Relaxed structures from a DFT study of interstitial O near the interface of SiO2 on Si0.5Ge0.5(001) strained to Si

They can include metastable forms and reference structures, such as a clean host or a free molecule. Learned potentials proposed many of the starting structures, and made any amorphous part.

A periodic cell (Ge44H6O70Si89), relaxed in r2SCAN:
209
Lattice="10.8886 0 0 0 10.8886 0 0.5626 0.159 30.5215" pbc="T T T"
O 8.385 2.633 0.232
O 2.825 8.187 0.179
Si 1.718 7.021 0.524
Si 8.944 9 0.548
Si 4.382 4.094 0.623
Si 1.265 1.165 0.694
Si 7.326 7.276 0.686
Si 3.927 9.327 0.666
Si 7.31 1.494 0.762
Si 9.429 3.764 0.836
Ge 10.759 7.972 1.66
Si 2.812 5.37 1.87
Si 2.881 0.065 2.008
Ge 5.74 2.772 2.029
Si 8.229 5.46 1.96
Ge 5.573 8.21 1.981
Si 8.328 10.743 2.078
Ge 0.098 2.609 2.162
O 0.382 9.406 2.585
Ge 4.173 6.751 3.333
Ge 4.26 1.431 3.376
Si 1.525 4.065 3.381
Ge 9.634 6.728 3.394
Si 6.995 4.138 3.464
Si 6.888 9.544 3.467
Ge 9.647 1.213 3.557
Si 1.612 9.782 3.578
Si 8.326 2.744 4.825
Si 2.905 2.797 4.8
Ge 0.154 5.39 4.819
Ge 5.564 5.444 4.838
Si 2.858 8.177 4.764
Si 8.33 8.21 4.779
Ge 5.548 10.898 4.863
Ge 0.204 0.044 5.071
Ge 6.969 1.399 6.246
Si 9.654 4.069 6.242
Ge 1.539 6.816 6.212
Ge 6.989 6.852 6.215
Si 4.155 9.526 6.219
Ge 1.586 1.498 6.329
Si 4.205 4.11 6.253
Si 9.64 9.507 6.273
Si 2.862 5.442 7.647
Si 8.302 5.421 7.611
Ge 5.586 8.236 7.634
Si 2.857 10.88 7.648
Si 8.299 10.875 7.643
Ge 0.152 2.821 7.721
Ge 5.592 2.782 7.66
Ge 0.148 8.179 7.654
Ge 4.199 1.374 9.037
Ge 9.649 6.775 9.038
Ge 9.639 1.366 9.07
Si 1.555 4.131 9.097
Si 6.991 4.11 9.059
Ge 4.207 6.83 9.057
Si 1.518 9.544 9.051
Si 6.957 9.568 9.06
Si 8.303 8.183 10.4
Si 2.894 2.763 10.459
Si 8.311 2.772 10.478
Ge 5.606 5.435 10.47
Ge 11.037 5.422 10.486
Si 2.864 8.23 10.458
Ge 5.569 10.91 10.465
Ge 11.031 10.86 10.481
Si 9.601 9.497 11.822
Ge 1.567 1.374 11.863
Ge 6.925 1.425 11.889
Si 4.229 4.091 11.876
Si 9.669 4.083 11.894
Ge 1.55 6.813 11.866
Ge 7.01 6.83 11.873
Si 4.18 9.59 11.866
Ge 10.964 8.143 13.224
Ge 5.593 8.26 13.209
Si 8.228 10.822 13.182
Ge 11.076 2.743 13.274
Si 2.917 5.432 13.265
Si 8.345 5.431 13.294
Si 2.872 10.906 13.331
Ge 5.567 2.814 13.385
Ge 9.613 1.261 14.512
Ge 4.278 6.865 14.634
Si 1.467 9.463 14.567
Si 1.6 4.091 14.663
Si 6.923 9.554 14.679
Ge 4.179 1.411 14.834
Si 7.028 4.164 14.754
Ge 9.649 6.794 14.767
Si 10.944 10.736 15.871
Si 8.383 2.672 15.975
Si 2.811 8.182 15.973
Ge 11.135 5.399 16.1
Ge 5.824 5.723 16.131
Si 8.277 8.252 16.089
Si 3.029 3.008 16.232
Ge 5.624 10.898 16.187
O 1.093 0.908 16.571
Si 10.088 3.62 17.256
Si 7.324 1.176 17.427
Si 4.242 4.613 17.369
Si 1.84 6.593 17.399
Si 3.986 9.611 17.37
Si 9.451 9.766 17.381
Si 0.812 2.011 17.725
O 2.305 2.666 17.725
Ge 6.958 7.195 17.781
O 3.078 5.648 17.918
O 8.421 10.94 17.924
H 3.071 10.563 18.061
H 9.663 4.01 18.612
O 6.819 2.018 18.733
O 5.025 3.984 18.651
O 1.127 7.223 18.72
O 10.008 8.973 18.709
Si 5.351 8.561 18.897
O 11.221 1.191 19.038
Si 6.339 3.415 19.394
O 7.563 4.487 19.422
O 9.615 6.423 19.473
Si 10.655 7.679 19.454
Si 8.031 6.039 19.656
O 5.95 9.857 19.736
O 4.78 7.53 20.05
Si 10.943 1.238 20.627
O 5.879 3.116 20.898
O 11.069 8.141 20.948
O 9.355 1.186 21.005
O 0.696 2.618 21.137
O 7.763 6.336 21.245
Si 5.658 10.416 21.234
O 4.666 0.799 21.295
O 0.724 10.785 21.26
O 3.283 2.99 21.499
Si 4.736 2.356 21.743
Si 4.587 7.675 21.658
O 7.059 10.902 21.848
O 1.605 4.981 21.891
Si 10.957 9.444 21.9
Si 1.801 3.36 22.043
O 3.06 7.279 22.01
Si 8.615 0.257 22.121
O 4.956 9.205 22.063
O 9.374 9.716 22.144
O 5.543 6.676 22.487
Si 7.041 6.112 22.684
Si 2.346 6.077 22.823
O 7.021 4.551 23.142
O 5.221 2.539 23.28
O 0.804 9.167 23.302
O 1.531 2.823 23.539
O 8.751 0.96 23.563
O 3.487 5.237 23.608
O 1.358 6.689 23.938
O 7.74 6.966 23.871
Si 6.229 3.505 24.107
H 1.994 3.215 24.286
Si 0.689 8.06 24.471
O 10.045 7.745 24.786
Si 8.086 1.188 25.01
O 7.219 2.556 24.961
Si 3.931 5.101 25.145
O 5.371 4.383 25.166
Si 8.604 7.213 25.216
O 7.171 10.785 25.414
O 2.777 4.15 25.785
O 4.011 6.552 25.837
O 1.395 8.606 25.801
O 8.739 5.804 26.021
O 9.304 1.388 26.054
O 7.967 8.356 26.18
O 5.443 8.792 26.197
Si 6.878 9.534 26.416
H 2.841 10.594 26.4
O 0.784 2.604 26.575
Si 4.55 7.633 26.917
Si 2.166 9.421 26.964
Si 10.189 2.202 27.124
Si 2.045 3.486 27.064
O 9.426 3.598 27.465
Si 8.993 5.165 27.487
O 3.277 8.387 27.581
O 3.128 2.555 27.814
O 5.28 4.111 27.914
O 6.907 10.149 27.92
O 1.585 4.679 28.034
O 5.428 6.793 28.001
O 1.111 9.923 28.09
O 10.196 6.02 28.199
O 5.389 1.425 28.279
O 7.613 5.285 28.317
O 10.417 1.199 28.381
Si 4.558 2.786 28.526
Si 6.028 5.4 28.579
Si 6.169 0.202 29.009
Si 0.607 5.486 29.022
Si 10.999 10.733 29.072
O 9.793 9.742 29.539
O 1.524 6.648 29.678
H 7.488 7.187 29.81
O 5.114 10.178 29.837
O 7.265 0.879 29.979
H 2.349 2.158 30.131
O 4.369 3.105 30.108
O 10.926 4.487 30.145
O 5.746 5.33 30.182
O 0.865 0.221 30.454

A periodic cell (Ge44H6O70Si89), relaxed in r2SCAN:
209
Lattice="10.8886 0 0 0 10.8886 0 0.5626 0.159 30.5215" pbc="T T T"
O 8.43 2.676 0.242
O 2.839 8.243 0.179
Si 1.362 1.493 0.485
Si 4.416 4.154 0.611
Si 1.704 7.112 0.595
Si 3.98 9.378 0.562
Si 7.326 1.563 0.761
Si 7.485 7.373 0.771
Si 9.15 9.11 0.769
Si 9.454 3.813 0.875
Si 3.01 0.341 1.693
Si 2.809 5.401 1.854
Ge 5.802 2.876 2.026
Si 8.289 5.517 2.015
Ge 0.096 8.158 1.987
Ge 5.598 8.251 1.953
Si 8.284 10.827 2.129
Ge 0.128 2.622 2.173
O 1.915 10.635 2.756
Ge 4.328 1.488 3.304
Ge 4.192 6.77 3.309
Si 1.535 4.09 3.387
Si 7.034 4.198 3.498
Ge 9.684 6.759 3.463
Si 6.877 9.553 3.491
Ge 9.644 1.247 3.566
Si 1.259 9.415 3.604
Si 2.888 2.746 4.755
Si 8.323 2.756 4.85
Ge 5.523 5.427 4.845
Si 2.845 8.14 4.78
Si 8.276 8.175 4.817
Ge 5.511 10.904 4.848
Ge 0.16 5.369 4.865
Ge 10.896 10.753 5.064
Ge 1.533 1.351 6.2
Ge 6.942 1.39 6.244
Si 4.155 4.066 6.241
Ge 1.534 6.791 6.249
Ge 6.941 6.809 6.239
Si 4.131 9.514 6.212
Si 9.65 4.048 6.273
Si 9.494 9.45 6.38
Si 8.28 5.395 7.63
Ge 5.549 8.215 7.637
Si 2.816 10.845 7.631
Ge 0.155 2.718 7.663
Ge 5.561 2.767 7.657
Si 2.839 5.399 7.665
Ge 11.002 8.151 7.675
Si 8.207 10.865 7.707
Ge 4.158 1.349 9.02
Ge 9.615 1.34 9.074
Si 1.519 4.059 9.074
Si 6.961 4.085 9.067
Ge 9.619 6.745 9.059
Ge 4.179 6.802 9.063
Si 1.487 9.521 9.057
Si 6.889 9.537 9.101
Si 8.27 8.159 10.414
Si 2.867 2.731 10.46
Si 8.285 2.747 10.48
Ge 5.581 5.413 10.478
Ge 11.006 5.362 10.474
Si 2.83 8.199 10.46
Ge 11 10.834 10.489
Ge 5.503 10.886 10.482
Si 9.573 9.471 11.83
Ge 1.539 1.346 11.869
Ge 6.893 1.395 11.883
Si 4.202 4.064 11.876
Si 9.636 4.053 11.904
Ge 1.518 6.768 11.852
Ge 6.982 6.804 11.886
Si 4.132 9.56 11.883
Ge 10.94 8.105 13.219
Ge 5.564 8.239 13.215
Si 8.198 10.798 13.184
Ge 11.049 2.717 13.281
Si 2.891 5.407 13.263
Si 8.319 5.407 13.304
Si 2.835 10.879 13.345
Ge 5.546 2.789 13.383
Ge 9.582 1.237 14.516
Ge 4.25 6.841 14.637
Si 1.433 9.429 14.572
Si 1.574 4.071 14.663
Si 6.896 9.534 14.684
Ge 4.157 1.388 14.831
Si 7.001 4.139 14.76
Ge 9.626 6.769 14.772
Si 10.918 10.714 15.873
Si 8.359 2.651 15.982
Si 2.788 8.16 15.98
Ge 11.114 5.379 16.108
Ge 5.804 5.708 16.134
Si 8.26 8.237 16.087
Si 3.017 2.995 16.219
Ge 5.6 10.882 16.192
O 1.077 0.886 16.557
Si 10.071 3.594 17.26
Si 7.301 1.158 17.437
Si 4.223 4.597 17.37
Si 1.82 6.573 17.407
Si 3.963 9.593 17.375
Si 9.43 9.751 17.387
Si 0.807 1.992 17.712
O 2.298 2.647 17.71
Ge 6.944 7.181 17.777
O 3.057 5.626 17.925
O 8.398 10.921 17.931
H 3.046 10.54 18.07
H 9.653 3.975 18.621
O 6.798 1.998 18.744
O 5.005 3.961 18.65
O 1.112 7.21 18.729
O 9.988 8.956 18.713
Si 5.345 8.552 18.895
O 0.356 1.178 19.036
Si 6.32 3.401 19.396
O 7.545 4.473 19.413
O 9.601 6.403 19.469
Si 10.637 7.663 19.458
Si 8.017 6.022 19.651
O 5.951 9.846 19.732
O 4.783 7.519 20.049
Si 10.953 1.219 20.621
O 5.864 3.119 20.905
O 9.359 1.159 20.962
O 11.041 8.126 20.955
O 0.695 2.591 21.165
O 7.754 6.32 21.241
Si 5.666 10.406 21.231
O 4.677 0.789 21.295
O 0.731 10.764 21.252
O 3.278 2.959 21.537
Si 4.588 7.668 21.655
Si 4.739 2.34 21.758
O 7.069 10.887 21.846
O 1.614 4.963 21.889
Si 10.959 9.433 21.905
O 3.06 7.27 21.999
Si 8.623 0.265 22.109
Si 1.797 3.344 22.066
O 4.958 9.198 22.06
O 9.385 9.726 22.181
O 5.543 6.675 22.49
Si 7.038 6.105 22.684
Si 2.357 6.064 22.814
O 7.01 4.547 23.147
O 5.24 2.514 23.291
O 0.83 9.152 23.294
O 8.771 1.035 23.514
O 1.518 2.841 23.575
O 3.504 5.236 23.604
O 1.372 6.67 23.933
O 7.743 6.956 23.869
Si 6.23 3.5 24.119
H 1.958 3.268 24.317
Si 0.705 8.042 24.459
O 10.059 7.726 24.754
Si 8.146 1.234 24.983
O 7.238 2.575 24.977
Si 3.952 5.148 25.144
O 5.357 4.364 25.176
Si 8.622 7.204 25.203
O 7.269 10.801 25.369
O 2.76 4.286 25.835
O 4.114 6.62 25.782
O 1.403 8.58 25.795
O 9.386 1.461 25.997
O 8.755 5.802 26.021
O 8.005 8.358 26.164
O 5.498 8.878 26.223
H 2.848 10.588 26.334
Si 6.962 9.575 26.393
O 0.824 2.698 26.67
Si 4.61 7.689 26.897
Si 2.186 9.424 26.93
Si 10.215 2.241 27.137
Si 2.096 3.582 27.129
O 9.417 3.613 27.499
Si 9.034 5.194 27.497
O 3.311 8.408 27.55
O 3.224 2.628 27.782
O 5.389 4.158 27.918
O 7.064 10.232 27.877
O 5.481 6.845 27.984
O 1.133 9.939 28.048
O 5.458 1.455 28.246
O 1.692 4.743 28.168
O 10.27 6.041 28.155
O 10.396 1.18 28.355
O 7.682 5.379 28.363
Si 4.653 2.831 28.503
Si 6.09 5.469 28.588
Si 6.261 0.234 28.96
Si 0.637 5.564 29.073
Si 11.095 10.783 29.072
O 10 9.781 29.734
O 5.226 10.126 29.712
O 1.461 6.778 29.76
H 7.752 7.293 29.862
O 7.294 0.929 29.984
H 2.124 2.664 29.964
O 4.466 3.128 30.094
O 10.916 4.575 30.182
O 5.767 5.413 30.183
O 1.092 0.41 30.32

A periodic cell (Ge44H6O70Si89), relaxed in HSE06:
209
Lattice="10.8886 0 0 0 10.8886 0 0.5626 0.159 30.5215" pbc="T T T"
O 2.943 7.988 0.037
O 8.3 2.657 0.28
Si 4.143 9.052 0.355
Si 4.398 4.099 0.633
Si 1.72 7.023 0.58
Si 1.204 1.418 0.77
Si 7.241 1.5 0.798
Si 7.559 7.336 0.781
Si 9.192 9.11 0.765
Si 9.351 3.787 0.867
O 3.556 10.374 1.039
Si 2.793 5.349 1.883
Ge 5.654 8.14 1.94
Si 8.302 5.507 2.041
Ge 0.197 8.242 1.967
Ge 5.703 2.787 2.093
Si 8.273 10.801 2.139
Si 2.654 0.259 2.156
Ge 10.855 2.694 2.269
Ge 4.183 6.745 3.316
Si 1.492 4.101 3.434
Ge 9.722 6.826 3.438
Ge 4.175 1.496 3.484
Si 6.997 4.173 3.504
Si 1.47 9.6 3.471
Si 6.834 9.554 3.473
Ge 9.548 1.257 3.626
Si 2.874 8.2 4.746
Si 8.28 8.216 4.794
Si 2.841 2.841 4.885
Si 8.275 2.781 4.905
Ge 0.151 5.432 4.885
Ge 5.528 5.444 4.863
Ge 5.503 10.912 4.883
Ge 0.108 10.824 4.976
Ge 6.962 6.839 6.233
Ge 1.56 6.851 6.233
Si 4.14 9.523 6.239
Ge 1.518 1.4 6.267
Ge 6.923 1.404 6.285
Si 4.165 4.138 6.306
Si 9.643 4.085 6.28
Si 9.569 9.498 6.302
Si 8.281 5.423 7.637
Ge 5.566 8.23 7.649
Si 2.821 10.863 7.648
Ge 5.55 2.788 7.69
Ge 11.021 2.765 7.698
Si 2.846 5.473 7.69
Ge 11.013 8.189 7.659
Si 8.262 10.886 7.674
Ge 4.153 1.369 9.043
Ge 9.631 6.779 9.049
Ge 9.61 1.368 9.093
Si 1.529 4.105 9.078
Si 6.966 4.111 9.076
Ge 4.193 6.845 9.095
Si 1.488 9.546 9.065
Si 6.93 9.564 9.077
Si 8.284 8.185 10.409
Si 2.865 2.764 10.466
Si 8.283 2.775 10.492
Ge 5.589 5.436 10.489
Ge 11.014 5.4 10.475
Si 2.835 8.239 10.475
Ge 5.533 10.907 10.469
Ge 11.007 10.861 10.495
Si 9.58 9.494 11.831
Ge 1.545 1.373 11.871
Ge 6.898 1.419 11.893
Si 4.207 4.086 11.88
Si 9.644 4.082 11.9
Ge 1.527 6.798 11.86
Ge 6.995 6.83 11.884
Si 4.149 9.594 11.878
Ge 10.944 8.131 13.223
Ge 5.569 8.26 13.208
Si 8.206 10.815 13.184
Ge 11.05 2.742 13.275
Si 2.899 5.428 13.262
Si 8.328 5.429 13.3
Si 2.849 10.906 13.34
Ge 5.546 2.809 13.387
Ge 9.592 1.257 14.512
Ge 4.258 6.861 14.633
Si 1.449 9.456 14.567
Si 1.581 4.089 14.652
Si 6.901 9.55 14.677
Ge 4.162 1.405 14.835
Si 7.01 4.16 14.752
Ge 9.631 6.788 14.772
Si 10.927 10.732 15.868
Si 8.364 2.667 15.97
Si 2.794 8.177 15.973
Ge 11.12 5.39 16.094
Ge 5.813 5.727 16.126
Si 8.253 8.248 16.082
Si 3.015 3.014 16.21
Ge 5.606 10.891 16.185
O 1.079 0.89 16.576
Si 10.077 3.605 17.245
Si 7.308 1.171 17.421
Si 4.226 4.612 17.355
Si 1.825 6.585 17.392
Si 3.973 9.601 17.37
Si 9.429 9.76 17.367
Si 0.813 2.008 17.714
O 2.297 2.67 17.696
Ge 6.946 7.187 17.779
O 3.063 5.643 17.905
O 8.408 10.938 17.906
H 3.061 10.55 18.064
O 5.01 3.972 18.628
H 9.651 4.001 18.598
O 6.798 2.011 18.721
O 1.108 7.216 18.707
O 9.989 8.956 18.682
Si 5.34 8.553 18.896
O 0.381 1.217 19.053
Si 6.315 3.405 19.382
O 7.541 4.473 19.407
Si 10.637 7.672 19.438
O 9.603 6.413 19.459
Si 8.025 6.017 19.645
O 5.936 9.846 19.733
O 4.776 7.523 20.047
Si 10.961 1.229 20.631
O 9.364 1.151 20.942
O 5.843 3.11 20.881
O 11.05 8.145 20.926
O 0.682 2.596 21.205
O 7.771 6.301 21.234
Si 5.665 10.397 21.235
O 4.678 0.779 21.309
O 0.737 10.772 21.256
O 3.268 2.945 21.543
Si 4.6 7.658 21.654
Si 4.734 2.334 21.753
O 7.077 10.872 21.828
Si 10.965 9.435 21.893
O 1.615 4.952 21.951
O 3.084 7.237 22.011
Si 8.629 0.257 22.085
Si 1.798 3.331 22.1
O 4.964 9.187 22.062
O 9.393 9.723 22.162
O 5.566 6.668 22.475
Si 7.055 6.089 22.674
Si 2.386 6.051 22.854
O 7.013 4.535 23.142
O 5.243 2.517 23.279
O 0.828 9.137 23.28
O 8.784 1.034 23.482
O 1.54 2.804 23.6
O 3.521 5.206 23.636
O 7.766 6.935 23.853
O 1.441 6.693 23.983
Si 6.24 3.485 24.111
H 1.976 3.227 24.343
Si 0.722 8.051 24.466
O 10.088 7.672 24.734
Si 8.151 1.206 24.947
O 7.245 2.545 24.952
O 5.382 4.336 25.188
Si 3.978 5.119 25.172
Si 8.644 7.181 25.185
O 7.27 10.763 25.289
O 4.151 6.599 25.78
O 1.365 8.646 25.803
O 2.804 4.253 25.887
O 9.387 1.421 25.966
O 8.749 5.789 26.017
O 8.045 8.356 26.125
O 5.546 8.842 26.29
Si 7.004 9.568 26.361
H 2.877 10.595 26.36
O 0.822 2.677 26.641
Si 4.625 7.653 26.917
Si 2.197 9.433 26.943
Si 10.213 2.212 27.098
Si 2.091 3.54 27.148
O 9.402 3.576 27.45
Si 9.007 5.151 27.48
O 3.307 8.377 27.519
O 3.176 2.574 27.85
O 7.179 10.31 27.793
O 5.383 4.046 27.948
O 5.436 6.755 28.006
O 1.184 9.952 28.099
O 1.651 4.689 28.18
O 10.23 5.986 28.17
O 10.4 1.163 28.322
O 5.371 1.327 28.315
O 7.65 5.317 28.338
Si 4.621 2.738 28.552
Si 6.063 5.38 28.596
Si 6.278 11.015 28.934
Si 0.579 5.477 29.088
Si 11.1 10.794 29.079
O 5.389 9.786 29.516
O 10.001 9.787 29.729
O 1.383 6.668 29.823
H 7.805 7.236 29.881
O 7.211 0.832 30.042
O 4.458 3.072 30.128
O 10.84 4.452 30.153
O 5.767 5.335 30.198
O 1.033 0.456 30.351
H 2.362 2.557 30.382

A periodic cell (Ge44H6O70Si89, charge +1, net moment 1 μB), relaxed in HSE06:
209
Lattice="10.8886 0 0 0 10.8886 0 0.5626 0.159 30.5215" pbc="T T T"
O 2.94 7.991 0.034
O 8.299 2.656 0.28
Si 4.143 9.054 0.341
Si 4.397 4.101 0.614
Si 1.717 7.025 0.564
Si 1.2 1.409 0.753
Si 7.24 1.498 0.784
Si 7.559 7.328 0.769
Si 9.186 9.11 0.75
Si 9.354 3.786 0.856
O 3.565 10.37 1.044
Si 2.795 5.353 1.878
Ge 5.655 8.138 1.923
Si 8.303 5.504 2.036
Ge 0.193 8.243 1.958
Si 2.652 0.257 2.147
Ge 5.697 2.787 2.083
Si 8.274 10.801 2.135
Ge 10.861 2.692 2.258
Ge 4.185 6.748 3.302
Si 1.492 4.101 3.419
Ge 9.723 6.826 3.427
Ge 4.172 1.5 3.472
Si 6.994 4.17 3.489
Si 1.466 9.597 3.46
Si 6.831 9.551 3.458
Ge 9.551 1.261 3.614
Si 2.874 8.2 4.744
Si 8.278 8.216 4.792
Ge 5.502 0.025 4.875
Si 2.838 2.842 4.883
Si 8.273 2.782 4.904
Ge 0.153 5.431 4.88
Ge 5.528 5.447 4.857
Ge 0.109 10.82 4.973
Ge 1.56 6.849 6.223
Ge 6.96 6.838 6.226
Si 4.141 9.527 6.229
Ge 1.516 1.399 6.259
Ge 6.921 1.4 6.275
Si 4.165 4.141 6.294
Si 9.644 4.088 6.271
Si 9.566 9.5 6.294
Si 8.283 5.425 7.642
Ge 5.549 2.79 7.692
Ge 11.019 2.764 7.7
Si 2.848 5.474 7.697
Ge 5.562 8.23 7.651
Ge 11.014 8.189 7.66
Si 2.823 10.864 7.652
Si 8.261 10.886 7.681
Ge 4.153 1.373 9.04
Ge 9.632 6.783 9.047
Ge 9.609 1.37 9.091
Si 1.528 4.104 9.073
Si 6.965 4.111 9.072
Ge 4.193 6.847 9.094
Si 1.489 9.545 9.061
Si 6.926 9.563 9.074
Si 8.282 8.186 10.42
Si 2.864 2.766 10.478
Si 8.281 2.776 10.502
Ge 5.591 5.438 10.499
Ge 11.017 5.403 10.484
Si 2.833 8.239 10.487
Ge 5.533 10.91 10.479
Ge 11.008 10.862 10.503
Si 9.582 9.495 11.834
Ge 1.545 1.371 11.875
Ge 6.897 1.421 11.898
Si 4.209 4.088 11.883
Si 9.644 4.084 11.901
Ge 1.528 6.796 11.867
Ge 6.996 6.83 11.891
Si 4.149 9.596 11.881
Ge 10.943 8.131 13.236
Ge 5.568 8.261 13.222
Si 8.206 10.816 13.194
Ge 11.05 2.742 13.288
Si 2.902 5.428 13.277
Si 8.331 5.43 13.314
Ge 5.546 2.811 13.401
Si 2.85 10.908 13.354
Ge 9.591 1.258 14.521
Ge 4.258 6.861 14.645
Si 1.451 9.455 14.575
Si 1.581 4.088 14.661
Si 6.904 9.551 14.686
Ge 4.163 1.406 14.844
Si 7.011 4.162 14.764
Ge 9.632 6.788 14.784
Si 10.93 10.734 15.879
Si 8.367 2.669 15.984
Si 2.794 8.179 15.986
Ge 11.123 5.389 16.109
Ge 5.816 5.731 16.14
Si 8.255 8.25 16.095
Si 3.016 3.015 16.224
Ge 5.608 10.891 16.197
O 1.081 0.903 16.567
Si 10.079 3.606 17.26
Si 7.31 1.172 17.435
Si 4.229 4.613 17.369
Si 1.826 6.587 17.408
Si 3.973 9.604 17.38
Si 9.434 9.761 17.382
Si 0.816 2.006 17.725
O 2.3 2.669 17.704
Ge 6.951 7.189 17.792
O 3.066 5.646 17.911
O 8.41 10.938 17.911
H 3.059 10.558 18.063
O 5.015 3.971 18.634
H 9.652 4.005 18.612
O 6.798 2.013 18.728
O 1.109 7.219 18.716
O 9.992 8.954 18.691
Si 5.34 8.556 18.908
O 0.382 1.2 19.05
Si 6.317 3.405 19.395
O 7.544 4.474 19.406
O 9.605 6.412 19.46
Si 10.639 7.672 19.454
Si 8.03 6.015 19.659
O 5.934 9.851 19.734
O 4.774 7.521 20.047
Si 10.964 1.223 20.633
O 9.366 1.145 20.938
O 5.846 3.111 20.891
O 11.049 8.144 20.938
O 0.686 2.597 21.188
O 7.772 6.302 21.24
Si 5.666 10.398 21.242
O 4.68 0.78 21.314
O 0.742 10.77 21.26
O 3.27 2.947 21.541
Si 4.596 7.656 21.657
Si 4.732 2.334 21.762
O 7.081 10.869 21.828
O 1.613 4.953 21.941
Si 10.97 9.438 21.906
O 3.08 7.237 22.007
Si 8.632 0.258 22.088
Si 1.797 3.333 22.091
O 4.965 9.184 22.062
O 9.398 9.726 22.174
O 5.562 6.662 22.471
Si 7.051 6.086 22.68
Si 2.381 6.049 22.848
O 7.014 4.533 23.144
O 5.239 2.517 23.287
O 0.835 9.139 23.29
O 8.783 1.046 23.478
O 1.532 2.805 23.59
O 3.519 5.204 23.628
O 7.756 6.937 23.857
O 1.437 6.687 23.979
Si 6.239 3.485 24.116
H 1.984 3.214 24.33
Si 0.72 8.044 24.468
O 10.084 7.668 24.727
Si 8.15 1.208 24.944
O 7.242 2.545 24.959
O 5.382 4.342 25.188
Si 3.977 5.122 25.164
Si 8.642 7.18 25.183
O 7.272 10.761 25.281
O 4.147 6.602 25.774
O 1.357 8.626 25.814
O 2.804 4.254 25.881
O 9.384 1.417 25.967
O 8.746 5.785 26.012
O 8.047 8.353 26.128
O 5.546 8.845 26.283
H 2.864 10.589 26.349
Si 7.006 9.567 26.351
O 0.821 2.675 26.635
Si 4.625 7.656 26.908
Si 2.194 9.425 26.939
Si 10.213 2.211 27.092
Si 2.09 3.538 27.136
O 9.404 3.575 27.453
Si 9.006 5.149 27.473
O 3.311 8.379 27.521
O 3.173 2.572 27.843
O 7.181 10.311 27.785
O 5.382 4.047 27.945
O 5.436 6.758 28
O 1.188 9.946 28.104
O 1.651 4.685 28.176
O 10.226 5.985 28.168
O 10.403 1.165 28.322
O 5.373 1.332 28.315
O 7.652 5.316 28.339
Si 4.617 2.74 28.54
Si 6.064 5.383 28.584
Si 6.28 11.015 28.92
Si 0.579 5.476 29.075
Si 11.096 10.79 29.069
O 5.388 9.789 29.509
O 9.993 9.783 29.72
O 1.382 6.668 29.815
H 7.808 7.224 29.87
O 7.212 0.825 30.039
O 4.449 3.075 30.121
O 10.846 4.457 30.153
O 5.767 5.339 30.191
O 1.016 0.44 30.36
H 2.358 2.542 30.36
